Within PBE, orthorhombic Ge3HfO8 (space group Immm, orthorhombic) (under uniaxial strain of -1.5% in the [010] direction) is found to have an electron effective mass of 0.24 electron masses. orthorhombic KBiHf2O6 (space group Pmm2, orthorhombic) (under uniaxial strain of -1.5% in the [010] direction) was studied in PBE (remark: doubtful), where its electron effective mass equals 1.31 electron masses. Within PBEsol, rhombohedral Ba3WO6 (tribarium tungstate) (space group R-3, rhombohedral) is found to have an electron effective mass of 0.95 electron masses. Within PW91, rhombohedral ordered AlP0.5As0.5 (space group R3m, rhombohedral) is found to have an electron effective mass of 0.33 electron masses. orthorhombic GeZrO4 (space group Cmmm, orthorhombic) was studied in PBE, where its electron effective mass equals 0.38 electron masses. Within PBEsol, orthorhombic Y2TiO5 (space group Cmcm, orthorhombic) (remark: doubtful) is found to have an electron effective mass of 4.47 electron masses. Within WC, zinc-blende InP (space group F-43m) (-1% biaxial strain in the (001) plane) is found to have an electron effective mass of 0.03 electron masses. When unstrained InP (F-43m) is measured, the electron mass is 0.077 m_e (conductivity). Within PBE, rhombohedral LaCr2BO6 (space group R32, rhombohedral) (remark: not the ground state; doubtful) is found to have an electron effective mass of 2.67 electron masses. 1T-HfSe2 (space group P-3m1) (+1.5% biaxial strain in the (0001) plane) was studied in LDA (remark: doubtful: the gap is so narrow that the bands may be inverted), where its electron effective mass equals 0.44 electron masses. Within PBE, ZnS (space group P63mc) is found to have an electron effective mass of 0.18 electron masses. In the lab, ZnS (hexagonal (C6v)) shows an electron mass of 0.28 m_e (single crystal). Within AM05, Ge2N2O (space group Cmc21) (-2% biaxial strain in the (010) plane) is found to have an electron effective mass of 0.33 electron masses. trigonal InGa5N6 (space group P3m1, trigonal) was studied in r2SCAN, where its electron effective mass equals 0.16 electron masses. orthorhombic TaNbO5 (space group Pmc2_1, orthorhombic) (biaxially strained by -2.25% in the (001) plane) was studied in PBEsol, where its electron effective mass equals 0.71 electron masses. Within PBE, tetragonal InGa2P2As (space group I-4m2, tetragonal) is found to have an electron effective mass of 0.04 electron masses. orthorhombic SnGe2N4 (space group Imma, orthorhombic) (biaxially strained by +2% in the (001) plane) was studied in PBE, where its electron effective mass equals 0.14 electron masses. Within PBEsol, rhombohedral PbGeCl4 (space group R-3m, rhombohedral) is found to have an electron effective mass of 0.48 electron masses. orthorhombic KLaSn2O6 (space group Amm2, orthorhombic) (biaxially strained by +2% in the (010) plane) was studied in PBEsol, where its electron effective mass equals 0.15 electron masses. Within PW91, a two-dimensional crystal of GaTe (gallium telluride) is found to have an electron effective mass of 0.29 electron masses. Within LAK, In2GaAl4Sb7 (space group Imm2) is found to have an electron effective mass of 0.07 electron masses. Within RPBE, tetragonal ZnO (zinc oxide) (space group P4_2/mnm, tetragonal) is found to have an electron effective mass of 0.19 electron masses. Experimentally, ZnO (hexagonal, P63mc) has an electron mass of 0.27 m_e (300 K). Within LDA, Ga7P6As (space group Imm2) (+2% uniaxial strain along [100], other dimensions held) is found to have an electron effective mass of 0.07 electron masses. orthorhombic Ca2ScNbO6 (space group Pmm2, orthorhombic) was studied in PBEsol (remark: doubtful), where its electron effective mass equals 0.97 electron masses. Within r2SCAN, trigonal ScLuAl2O6 (space group P-3m1, trigonal) is found to have an electron effective mass of 2.22 electron masses. A two-dimensional crystal of MoTe2 (molybdenum ditelluride) (uniaxial strain εyy = -0.8%, y in-plane and ⊥ shortest lattice vector) was studied in PBEsol (remark: doubtful), where its electron effective mass equals 0.54 electron masses.